| Formula | Case | Functional | Remark | Stable charge across the gap of Si0.5Ge0.5 [e] |
|---|---|---|---|---|
| Si dangling bond (backed by three O) with Al in place of the Si near the interface of SiO2 on Si0.5Ge0.5(001) strained to Si | in the amorphous SiO2, 3.2 Å away from interface 2 | DFT (r2SCAN) | one site in one model; shallow levels aren't counted | 0.00 |